DFT-r2SCAN gives Ar at an interstitial site (Ar$_{\mathrm{i}}$) in WC [P$\bar{6}$m2, hexagonal] (Ar occupying the site of a dislodged C atom, at 1 bar Ar partial pressure, if no compound precipitates) (remark: not checked against measurements; the small cell strains the interstitial, raising its energy) a log10 of the argon solubility (atoms per host atom) at 100 °C of -231.3, a log10 of the argon solubility (atoms per host atom) at 400 °C of -131.2 and a log10 of the argon solubility (atoms per host atom) at 800 °C of -84.7.

PBEsol on rescaled r2SCAN geometries predicts that Ar at an interstitial site (Ar$_{\mathrm{i}}$) in TiAl [P4/mmm, tetragonal] (p(Ar) = 1 bar, compound formation neglected) (remark: not checked against measurements; run without spin, though r2SCAN would give the crystal moments) has a log10 of the argon solubility (atoms per host atom) at 100 °C of -111.6, a log10 of the argon solubility (atoms per host atom) at 400 °C of -65.0 and a log10 of the argon solubility (atoms per host atom) at 800 °C of -43.4.

RPBE on rescaled r2SCAN geometries gives the Ar–vacancy complex in W [Im$\bar{3}$m, cubic] (p(Ar) = 1 bar, vacancies in thermal equilibrium, compound formation neglected) (remark: not checked against measurements) a log10 of the argon solubility (atoms per host atom) at 100 °C of -138.7, a log10 of the argon solubility (atoms per host atom) at 400 °C of -79.7 and a log10 of the argon solubility (atoms per host atom) at 800 °C of -52.2.

PBEsol on rescaled r2SCAN geometries gives interstitial Ar in TiSi [Pnma] (under 1 bar of Ar, if no compound forms) (remark: not checked against measurements; the small cell strains the interstitial, raising its energy) a log10 of the argon solubility (atoms per host atom) at 100 °C of -140.2, a log10 of the argon solubility (atoms per host atom) at 400 °C of -81.0 and a log10 of the argon solubility (atoms per host atom) at 800 °C of -53.5.